Computed values

When the reaction Si-CH3 + H2 → Si-H + CH4 of one molecule with one Si-CH3 bond in low-k organosilicate glass (SiCOH) with a 1:3 CH3:Si ratio (Si$_{30}$C$_{10}$O$_{55}$H$_{30}$ supercell) (attack at the Si of one SiO3C1 unit, 1.83 Å bond picked for low saddle-point energy, leaving C attached to 3 H and 1 Si at 107°, 112° and 113° to this bond) is calculated with transition-state theory on r2SCAN+rVV10 (remark: not checked against measurements; the glass is a bond-switching model; other bonds change too; may be several orders of magnitude too high; no tunnelling or back reaction), the log₁₀ of the elementary-step rate constant in s⁻¹ once the molecule has reached the bond, at 25 °C is -41.0 and the log10 of the reaction rate per bond in s⁻¹ at 25 °C, in equilibrium with the gas at 1 bar is -42.3. When the $\mathrm{Pt_{Ge}}$ defect in zinc-blende GeSi is calculated with HSE06, the nearest-neighbour Pt–Si distance, charge state -2 is 2.28 Å and the platinum displacement from the lattice site in the -2 charge state is 0.12 Å. We ran rev-vdW-DF2 on the elementary step CCHCHC(C)O* + * → CCHCHCC* + O* on Rh(211) (remark: this method missed its lab check) and found that its activation barrier relative to the adsorbed reactant is 1.45 eV. When the $\mathrm{B_{O}}$ defect in rutile germanium dioxide (space group No. 136) (under the most favourable growth conditions for the dopant, Δμ_B = -2.26 eV and Δμ_O = -2.73 eV relative to the elemental phases) is calculated with r2SCAN with HSE06 band edges (remark: not checked against measurements), the defect formation energy at the valence band maximum (q = +3) is -2.43 eV, the defect formation energy at the valence band maximum (q = +2) is 0.30 eV, the defect formation energy at the valence band maximum (q = +1) is 3.17 eV and the defect formation energy at the valence band maximum (q = -1) is 9.58 eV. When the removal of one surface atom as SiCl3(g) on H-terminated Si(111) (one H per top Si atom) with 5.2 HCl per nm² adsorbed (simulation cell with a 1.15 nm² cross-section parallel to the surface) is calculated with r2SCAN+rVV10 (remark: not checked against measurements; a rebuilt layer, which a real surface needn't reach; an upper bound), the removal energy at the easiest site found, with any ligands taken from the surface is 3.33 eV. When La/Nb co-substituted Pca2₁ HfO$_{2}$ (La on 3.12% of cation sites, Nb on 3.12% of cation sites) (stress-free, single Hf$_{30}$LaNbO$_{64}$ special quasirandom structure, collective polarization reversal through the nonpolar tetragonal intermediate) is calculated with r2SCAN (remark: the same calculation in r2SCAN+rVV10 missed its lab check; real films switch at far lower fields), the intrinsic coercive field from max. dE/dP along the path, forward switching is 18.6 MV/cm and the intrinsic coercive field for backward switching, from the steepest slope of the energy path is 14.7 MV/cm. When the $\mathrm{Si_{i}}$ defect in trigonal yttrium oxyfluoride is calculated with r2SCAN with HSE06 band edges (remark: a lower state may be missing; the host's gap may be too narrow; the carriers probably lie mostly on the host's atoms), the (0/2−) defect level above the top of the valence band is 4.99 eV and the (0/2−) defect level below the bottom of the conduction band is 1.65 eV. When O-site vacancy in a low-density amorphous InGaZnO$_{4}$ model (4.75 g/cm³) (168-atom cell, configuration 7, Fermi energy at the conduction band edge, ½O$_{2}$ reference) is calculated with DD-PBE0 (remark: a learned potential made the glass; not checked against measurements), the defect formation energy at the lowest-energy site, q = +2 is 4.30 eV and the defect formation energy at the lowest-energy site, q = 0 is 2.69 eV. When the $\mathrm{S_{O}}$ defect in quartz (silica) (space group No. 154) (charge +1, spin 1/2, about C1 symmetry, nucleus: Si with 3 O at 1.58 to 1.59 Å and 1 S at 2.17 Å, 2.17 Å from the atom with the most spin, mean of 2 alike) is calculated with r2SCAN on HSE06 geometries, the ∫(ρ↑ − ρ↓) dV over the atom's Voronoi cell is -0.006 electrons. When the $\mathrm{As_{Mg}}$ defect in B1 magnesium oxide (defects of charge +1 at 1 × 10²⁰ cm⁻³, no scattering by free electrons or holes) is calculated with PBEsol (partly with r2SCAN force constants) + T-matrix and Boltzmann transport (remark: the same calculation in r2SCAN missed its lab check on dopants that give free carriers; the defect's scattering is probably a little low), the mean inverse phonon lifetime at 2 THz from defect-induced force-constant changes alone is 0.089 ns⁻¹, the mean inverse phonon lifetime at 3 THz from defect-induced force-constant changes alone is 0.43 ns⁻¹, the mean inverse phonon lifetime at 4 THz from defect-induced force-constant changes alone is 1.5 ns⁻¹, the mean inverse phonon lifetime at 6 THz from defect-induced force-constant changes alone is 38 ns⁻¹, the mean inverse phonon lifetime at 8 THz from defect-induced force-constant changes alone is 77 ns⁻¹ and the mean inverse phonon lifetime at 12 THz from defect-induced force-constant changes alone is 130 ns⁻¹. When slip by 1/2[1-10] on (111) in BP (space group F-43m) (in the glide set) is calculated with r2SCAN (remark: not checked against measurements), the unstable stacking fault energy γ$_{usf}$ with in-plane relaxation also allowed is 2890 mJ/m² and the position of the unstable stacking fault as a fraction of the slip vector (normal and lateral relaxation) is 0.25. We ran HSE06 on r2SCAN+rVV10 geometries on Pca2₁ HfO$_{2}$ with 6.25% Cd on cation sites, compensated by vacancies on 3.12% of O sites (stress-free, single Hf$_{30}$Cd$_{2}$O$_{62}$ special quasirandom structure, collective polarization reversal through the nonpolar tetragonal intermediate) (remark: not checked against measurements; the tetragonal structure is distorted) and found that its barrier height for polarization switching is 52.1 meV per formula unit. When an O atom (bonded to 2 In and 1 Ga; 3.49 Å from the defect) at an O vacancy (charge 0; the missing O was bonded to 2 In and 2 Ga; nearest metals In at 2.0 Å, In at 2.0 Å, Ga at 2.1 Å, Ga at 2.5 Å and Ga at 3.1 Å) in amorphous In-Ga oxide (In:Ga = 1:5) is calculated with r2SCAN (remark: such values missed their lab check; a learned potential made the glass), the nuclear quadrupole coupling constant C_Q of ¹⁷O is 5.13 MHz and the quadrupole asymmetry parameter η is 0.37. When an ordered monolayer of the carboxylic acid C19H38O2 (R-COOH → RCOO* + ½ H2, R = octadecyl) on pristine (110) facet of Mo (packing density 3.58 molecules/nm², 1 per supercell) is calculated with rev-vdW-DF2 (remark: this kind of calculation missed its lab check; a carboxylate has bent over, and binds through its carbon too), the monolayer height, measured from the uncoated surface's highest atom to the molecules' highest atom with H omitted is 16.0 Å. When the $\mathrm{N_{i}}$ defect in boron nitride (space group No. 216) (charge 0, spin 1/2, about D2 symmetry, nucleus: B with 4 N at 1.56 to 1.59 Å, 2.84 Å from the atom with the most spin, mean of 4 alike) is calculated with PBEsol on HSE06 geometries, the ¹¹B Fermi contact term A$_{iso}$ is 0.96 MHz, the axial part b of the boron-11 hyperfine tensor (where A∥ = a + 2b) is 0.79 MHz, the C$_{Q}$(¹¹B) is -0.10 MHz and the ∫(ρ↑ − ρ↓) dV over the atom's Voronoi cell is 0.000 electrons. We ran LAK on L21 YAu$_{2}$In (r2SCAN-optimized geometry) and found that its resistivity–mean free path product, constant-λ approximation is 11.9 ×10⁻¹⁶ Ω m². When an F atom (in F5Mo; bonded to Mo; one of 2 alike) of the adsorbed product of the step O-H* + MoF6 → O-MoF5* + HF on hydroxylated m-HfO$_{2}$($\bar{1}$11) slab with 2.3 singly coordinated and 2.3 bridge-bonded OH groups per nm² of surface (adsorbate coverage of 0.76 per nm²) is calculated with r2SCAN+rVV10 (remark: the product may have lower forms), the bond length d(F-Mo) is 1.84 Å and the height above the topmost non-hydrogen atom of the adsorbate-free surface is 2.0 Å. When a Ga atom (bonded to 4 O; to 5 O without the defect; 2.98 Å from the defect) at interstitial H (charge -1; as a hydroxyl; nearest metals Zn at 2.5 Å, In at 2.8 Å, In at 2.8 Å, Ga at 3.0 Å and Ga at 3.1 Å) in amorphous In-Ga-Zn oxide (In:Ga:Zn = 4:1:1) is calculated with LAK on r2SCAN geometries (remark: such values missed their lab check; a learned potential made the glass; it may ionize in a larger cell; metals trap two of the electrons, and in HSE06 such forms are almost never as stable as charge +1), the C_Q (e²qQ/h) of ⁷¹Ga is 22.2 MHz. When the gas-phase reaction SiMe3(iBu) → SiHMe3 + Me2C=CH2 is calculated with r2SCAN-D4//PBE0-D3(BJ) (remark: not checked against measurements), the ΔH^‡(298 K), single step is 318.3 kJ mol⁻¹. When an O atom (bonded to 1 In, 1 Ga and 1 Zn at 1.82 to 2.09 Å) in amorphous mixed oxide of indium, gallium and zinc in the atomic proportions 4:2:3 (defect-free quenched configuration #4) is calculated with LAK on r2SCAN geometries (remark: such values missed their lab check; a learned potential made the glass), the nuclear quadrupole coupling constant C_Q of ¹⁷O is 5.15 MHz. We ran transition-state theory on r2SCAN+rVV10 on the reaction MoCl5 → MoCl4* + Cl* at a full inhibitor layer of butanoic acid (bound by nPrCOOH + OH* → C4H7O2* + H2O; 4.5 per nm²), less one molecule per cell, on amorphous Al$_{2}$O$_{3}$ film surface with an areal OH density of 7.2/nm² (in-plane cell area 1.11 nm², pressure of the gas 10 Pa) (remark: not checked against measurements; no saddle was found; one patch of a glass that a learned potential made; the product can fall back, so it assumes a further step that takes 1 s; the products lie above the transition state; the reference layer relaxed to a lower form; the slab has a lower form; with estimated vibrations) and found that its log₁₀ of the net reaction rate per surface site (s⁻¹) at 250 °C, side reactions ignored is -13.0, its log₁₀ of the net reaction rate per surface site (s⁻¹) at 400 °C, side reactions ignored is -12.4 and its log₁₀ of the net reaction rate per surface site (s⁻¹) at 550 °C, side reactions ignored is -12.7. When Al$_{5}$W (space group No. 182) (grain-boundary-free, perfectly rough surfaces (p = 0), orientationally averaged) is calculated with RPBE + a Boltzmann size-effect model (remark: not checked against measurements; its bulk resistivity comes from a calculation that missed its lab check), the ρ$_{film}$ (5 nm, 295 K) is 35.6 μΩ·cm, the ρ$_{film}$ (10 nm, 295 K) is 24.9 μΩ·cm, the ρ$_{film}$ (20 nm, 295 K) is 18.8 μΩ·cm and the ρ$_{film}$ (50 nm, 295 K) is 14.9 μΩ·cm. When the reaction Ru(Cp)* → Ru* + (Cp)* on Ru/Si-terminated CsCl-type RuSi(110) is calculated with optB88-vdW//rev-vdW-DF2 (remark: the same calculation in rev-vdW-DF2 missed its lab check), the activation barrier relative to the adsorbed reactant is 1.86 eV. When a homonuclear pair of neutral sulfur atoms in isolation (lowest state identified, atoms colliding head-on, vs. initial relative kinetic energy) is calculated with scalar-relativistic r2SCAN (remark: not checked against measurements), the r$_{min}$ at 1 eV is 1.476 Å, the r$_{min}$ at 3 eV is 1.431 Å, the r$_{min}$ at 10 eV is 1.325 Å, the r$_{min}$ at 30 eV is 1.163 Å, the r$_{min}$ at 100 eV is 0.918 Å and the r$_{min}$ at 300 eV is 0.651 Å. We ran harmonic transition-state theory on RPBE//rev-vdW-DF2 on the surface dissociation step NiCl$_{2}$* + * → NiCl* + Cl* on Ni/Si-terminated NiSi(111) (remark: it probably has a faster way to split) and found that its log10 of the forward rate constant in s⁻¹ at 200 °C is 10.7, its log10 of the forward rate constant in s⁻¹ at 300 °C is 11.0, its log10 of the forward rate constant in s⁻¹ at 400 °C is 11.2, its 300 °C reverse rate constant per site at unit coverages, log10(k/s⁻¹) is 3.3 and its log10 of the probability of reaction per surface impingement from the gas at 300 °C is 0.0. We ran ωB97X-D3(BJ) on the gas-phase oxidative addition Ru(C2H5)Cp(CO) + CH3OH → RuH(C2H5)(CH3O)Cp(CO) and found that its activation entropy at 298 K and 1 bar relative to the separated reactants on the singlet surface is -172.1 J/(mol K) and its zero-point energy of the singlet transition state relative to the separated reactants is -2.0 kJ mol⁻¹. We ran scalar-relativistic ωB97M-V on a single gas-phase pair of neutral Ga and Rb atoms (lowest state identified, atoms colliding head-on, vs. initial relative kinetic energy) (remark: not checked against measurements) and found that its r$_{min}$ at 1 eV is 2.348 Å, its r$_{min}$ at 3 eV is 2.069 Å, its r$_{min}$ at 10 eV is 1.710 Å, its r$_{min}$ at 30 eV is 1.393 Å, its r$_{min}$ at 100 eV is 1.075 Å and its r$_{min}$ at 300 eV is 0.824 Å. When an As dangling bond (backed by two Ga and one As) near the interface of Al2O3 on As-terminated GaAs(001) (1.2 Å into the GaAs from interface 1, the upper As-terminated (001) face of GaAs against Al2O3, total charge +1, reaction: As-H + H in a bond of the channel → bare As + H2) is calculated with HISS (remark: one path at one site in one model; the bonds that change differ from those named; an end point may not be fully relaxed; not checked against measurements), the reactant-state energy relative to the separated neutral dangling bond, H$_{2}$ gas molecule and hole at the top of the GaAs valence band is -0.86 eV and the product-state energy referenced to the neutral dangling bond alone, gaseous H$_{2}$ and a hole at the valence band edge of GaAs is 0.84 eV. When the removal of one surface atom as PdCl2(g) on Cl/Pd(110) with 2.3 Cl atoms nm⁻² adsorbed on the originally clean surface (simulation cell with a 0.86 nm² cross-section parallel to the surface) is calculated with RPBE//r2SCAN+rVV10 (remark: not checked against measurements; an upper bound; its electronic state is in doubt; r2SCAN+rVV10's magnetism here may be an artefact), the removal energy at the easiest site found, with any ligands taken from the surface is 3.48 eV. We ran rev-vdW-DF2 on *H$_{2}$O + *Cl → *HCl + *OH on the mixed Co/Si-terminated CoSi(100) surface (remark: this method missed its lab check; only an estimate, as no saddle converged; the top lies below the separated reactants or products) and found that its activation barrier with respect to the separately adsorbed reactants is 0.51 eV. We ran HSE06 on Nb on Ge's site in diamond-cubic Ge (space group Fd-3m) (net spin 1 μB at charge 0 and 2 μB at charge -1) and found that its configuration-coordinate difference ΔQ between the q = 0 and q = -1 equilibrium geometries is 1.07 amu^½ Å and its maximum atomic displacement between charge states 0 and -1 is 0.03 Å. We ran HSE06-D3(BJ)//r2SCAN+rVV10 on the reaction O-H* + Zr(NMe2)4 → O-Zr(NMe2)3* + HNMe2 (Zr(NMe2)4 = tetrakis(dimethylamido)zirconium) at a full inhibitor layer of (dimethylamino)trimethylsilane (bound by SiMe3(NMe2) + H* → SiC3H9* + C2H7N; 3.0 per nm²), less one molecule per cell, on hydroxylated ($\bar{1}$11) surface of monoclinic ZrO$_{2}$, with 4.5 bridging OH groups per nm² (cell footprint 1.33 nm²) (remark: not checked against measurements; a higher saddle may lie on the way; an unconfirmed saddle) and found that its TS energy relative to separated reactants is -0.90 eV, its activation barrier from the adsorbed state is 0.44 eV and its E$_{TS}$(inhibited) − E$_{TS}$(uninhibited), each at its best site is 1.90 eV.